1. Gd-doped antipolar orthorhombic Pbca ZrO₂ with 6.25% Gd on the cation sites and 1.56% charge-compensating O vacancies on the O sites, polar-phase (001) in-plane lattice, ε∥ = -3%, this phase in its lowest-energy epitaxial orientation, single quasirandom Zr₃₀Gd₂O₆₃ supercell: r2SCAN+rVV10 (remark: not checked against measurements) energy relative to the polar Pca21 film -80.6 meV per formula unit
2. bare Ru(0001), band of the Ru-O stretch of O bonded to Mo and Ru (one mode per cell) at the reacting site after the step MoOCl4 → MoOCl3* + Cl*, 1.0 nm² cell: rev-vdW-DF2 (remark: the product may have lower forms) mean length of the stretching bonds 2.071 Å
3. Mo(CO)₄ adsorbed on the Mo(111) surface: rev-vdW-DF2 (remark: this method missed its lab check) formation energy (against Mo(s), CH4(g), H2O(g) and H2(g)) 3.57 eV
4. Cl-covered Ge(111), reaction SiH4(g) + Cl* → H* + SiH3Cl(g) (exchange with a surface group; the two bonds swap partners) at a surface Ge atom, 1.25 nm² cell: r2SCAN+rVV10 zero-point correction to the activation barrier (from the adsorbed state) -0.01 eV, zero-point correction to the transition-state energy (relative to the separated reactants) 0.01 eV, zero-point correction to the adsorption energy before reaction 0.03 eV, zero-point correction to the reaction energy (from the separated reactants to the separated products) 0.03 eV
5. a-HfO₂ (6.7 OH/nm²), reaction MoOF4 → MoOF3* + F*, supercell area 1.19 nm², p_gas = 10 Pa: transition-state theory on HSE06-D3(BJ)//r2SCAN+rVV10 (remark: r2SCAN+rVV10 missed its lab check on sticking probabilities; a higher saddle may lie on the way; includes a rearrangement of the surface; one patch of a glass that a learned potential made; other bonds change too; the adsorbed molecule has a nearly broken bond) Arrhenius activation energy of the reaction from the adsorbed state (250 °C) 0.78 eV, log10 of the rate constant of the reaction from the adsorbed state in s⁻¹ (250 °C) 6.3, log10 of the forward rate per site in s⁻¹, ignoring the reverse reaction (250 °C) 4.2
6. O-deficient site (V_O) with 2 F added, close to the a-HfO₂/a-InGaZn₄O₇ interface, a-HfO₂ side of interface 1, d = 0.2 Å: HISS (remark: one site in one model; the defect moves or rebonds away from this site; a lower structure may be missing; not checked against measurements) passivation reaction energy (negative if exothermic) exchanging atoms with F2 molecules (Fermi level at mid-gap of amorphous InGaZn4O7) -3.58 eV, passivation reaction energy (negative if exothermic) from 2 HF, releasing H2 (Fermi level at mid-gap of amorphous InGaZn4O7) 2.50 eV
7. In₃AlAs₄ (indium aluminum arsenide) (space group No. 215), arsenic-site nitrogen, ordered phase of the alloy: r2SCAN+rVV10 Bader charge of the N atom (defect charge 0) -1.74 e
8. SiO₂(101) (α-cristobalite, single SiOH: 4.9 nm⁻²), Ru atom (in a molecule with no bond to the surface; bonded to 10 C) of intact adsorbed (benzene)(1,3-cyclohexadiene)ruthenium, θ = 0.61 nm⁻²: r2SCAN ΔSCF on r2SCAN+rVV10 geometries (remark: its lab check passed, but had no case like this; its calibration, in a metal, may not carry over; less sure for a transition metal in a compound) core-level Ru 3d5/2 binding energy (from the vacuum level of the adsorbate-free surface, calibrated to one measured line) 285.51 eV
9. oxygen vacancy near the interface of (0001)-oriented Al₀.₂₅Ga₀.₇₅N with Al₂O₃, a-Al₂O₃/Al₀.₂₅Ga₀.₇₅N(0001) Ga-face, interface 1, 3.0 Å into the a-Al₂O₃, site bonded to 4 Al: HSE (remark: one site in one model; a lower structure may be missing; this method missed its lab check) vertical level above valence band of Al0.25Ga0.75N (charge +1 to +2) 1.60 eV, relaxation energy after the vertical transition (charge +1 to +2) 1.62 eV, mass-weighted displacement ΔQ between the charge states (+2/+1) 3.4 amu^½ Å
10. reaction Rh(cod)(Cp)* → Rh(cyclo[CH2CH2CHCHCH2CHCHCH])(Cp)* + H* on Rh(111), cod: 1,5-cyclooctadiene: harmonic transition-state theory on optB88-vdW//rev-vdW-DF2 (remark: the same calculation in rev-vdW-DF2 missed its lab check on barriers; a bond is so stretched that an adsorbate may be little more than its pieces) log10 of the backward rate constant in s⁻¹ (300 °C, per site at unit coverages) -6.4
11. Ni/Si-terminated NiSi(111) with one Si atom 4.9 Å below the surface replaced by I, indexed with b < a < c: BEEF-vdW on rescaled rev-vdW-DF2 geometries (remark: the same calculation in rev-vdW-DF2 missed its lab check on pure metals) substitution energy (I taken from gaseous HI minus ½ H2, Si returned to solid Si) 3.50 eV
12. CsCl-type RuAl(110) / about 10 Å of melt-quenched Ta2N / CsCl-type RuAl(110) junction, minimum-energy sample out of 3 small ones, bottom layer first, close-packed directions ∥: r²SCAN (remark: a learned potential made the glass; the film has at least partly crystallized) net Bader charge per area of the lower RuAl -3.7 e/nm², net Bader charge per area of the Ta2N 5.4 e/nm², net Bader charge per area of the upper RuAl -1.7 e/nm²
13. LuPt₂Si (lutetium platinum silicide) (space group No. 62), DFT structure at the r2SCAN level, a axis longest and c shortest: r2SCAN + Boltzmann transport with a constant mean free path (remark: not checked against measurements) transverse orbital magnetoresistance Δρ/ρ (averaged over three axes, with field times mean free path at 100 T nm) 1.7 %, transverse orbital magnetoresistance Δρ/ρ (averaged over three axes, with field times mean free path at 1000 T nm) 44 %, longitudinal orbital magnetoresistance Δρ/ρ (averaged over three axes, with field times mean free path at 100 T nm) 1.2 %, longitudinal orbital magnetoresistance Δρ/ρ (averaged over three axes, with field times mean free path at 1000 T nm) 33 %
14. gas-phase electron-impact dissociative ionization e + Mo(CO)₂(NH₃) → Mo(CO)(NH₃)⁺ + CO + 2e: CCSD(T)//ωB97X-D3(BJ) (remark: not checked against measurements; a large triples correction; a ground state's spin is unsure) thermochemical threshold energy at 0 K 7.30 eV
15. N<sub>2</sub>H<sub>4</sub> adsorbed on the N termination of epsilon-TaN(10-11): optB88-vdW//rev-vdW-DF2 (remark: the same calculation in rev-vdW-DF2 missed its lab check) adsorption energy (negative if bound) -2.05 eV, formation energy (against NH3(g) and H2(g)) -0.17 eV
16. the reaction IrCl3* + Si* → IrCl2* + SiCl* on Si-terminated IrSi(011) (axes b < a < c): harmonic transition-state theory on rev-vdW-DF2 (remark: this method missed its lab check on barriers; the surface itself rearranges; a lower path, on which other bonds change too, may exist; the path may not begin at the reactant's pose) log10 of the backward rate constant in s⁻¹ (300 °C, per site at unit coverages) 3.1
17. gaseous ZnH(OtBu), name: (tert-butoxo)hydridozinc: B2GP-PLYP-D3(BJ)//ωB97X-D3(BJ) (remark: not checked against measurements; the ion is at best metastable) adiabatic electron affinity -0.17 eV, anion vertical detachment energy 0.96 eV
18. tetragonal (P42/nmc) ZrO₂ doped with 6.25 at.% Ti (cation basis), polar-phase (001) in-plane lattice, ε∥ = +1%, this phase in its lowest-energy epitaxial orientation, single quasirandom Zr₃₀Ti₂O₆₄ supercell: r2SCAN+rVV10 (remark: the tetragonal cell is distorted, and is tetragonal only on average) effective coordination number of Ti 4.4, mean bond length of Ti 1.898 Å, effective coordination number of Zr 6.2, mean bond length of Zr 2.135 Å, effective coordination number of O 3.0, mean bond length of O 2.118 Å
19. aqueous [Zr(SO₃)(OH)₂(H₂O)₄] complex, dodecahedral, singlet, ligand bound by 2 O; ligand, in any protonation state: sulfite: ωB97M-V/SMD//B3LYP-D4 with 12 explicit outer waters total intrinsic atomic orbital charge on the outer waters 0.09 e
20. loss of one I atom from adsorbed SiI₃CH₃ to the surface, forming SiI₂CH₃* and I*, on Si-terminated NbSi₂(10-12): r2SCAN+rVV10//rev-vdW-DF2 (remark: not checked against measurements; an adsorbed state has a lower form, perhaps behind a barrier) reaction energy (each species adsorbed separately) -1.47 eV
21. 4H-SiC (P63mc) with a substitutional P concentration of 3.0×10²¹/cm³ (6.25% of Si lattice sites), periodic supercell, dopant charge state q = 0, k site next to 4 C, undoped r2SCAN cell parameters, site point group 3m, SOC not included: r²SCAN (remark: the same calculation in HSE06 missed its lab check; another form is close in energy, and other methods may prefer it) optical effective mass along c (undoped host with as many electrons in rigid bands) 1.37 m_e, optical effective mass perpendicular to c (undoped host with as many electrons in rigid bands) 0.388 m_e
22. aqueous [Ce(HSO₄)(H₂O)₇]²⁺ ion, square antiprismatic, doublet, ligand bound by 1 sulfuryl O, protonated at sulfuryl O; ligand, in any protonation state: sulfate: ωB97M-V/SMD//B3LYP-D4 with no outer waters HOMO energy -9.427 eV, LUMO energy (may be a diffuse state) 0.207 eV, continuum solvation energy -1155.1 kJ/mol, dipole moment (about the center of mass) 28.27 D
23. amorphous Al2O3 with 7.2 OH per nm², reaction O-H* + Mo(PhEt)2 → O-Mo(PhEt)(PhEt·H)* (Mo(PhEt)2 = bis(ethylbenzene)molybdenum) at a full inhibitor layer of acetylacetone (enol) (bound by Hacac + OH* → C5H7O2* + H2O; 3.6 per nm²), 1.11 nm² cell: HSE06-D3(BJ)//r2SCAN+rVV10 (remark: not checked against measurements; a higher saddle may lie on the way; one patch of a glass that a learned potential made; the slab has a lower form) transition-state energy (relative to the separated reactants) 4.29 eV, shift of the transition-state energy by the inhibitor (inhibited less uninhibited surface, each at its best site) 3.93 eV
24. β-Si₃N₄, native nitrogen interstitial, spin state with total moment 1 μB for defect charge 0 and 0 μB for defect charge -1, metastable form of the defect at charge -1: HSE (remark: such values missed their lab check) emission width at 0 K (electron capture at charge 0) 0.67 eV, emission width at 0 K (hole capture at charge -1) 0.68 eV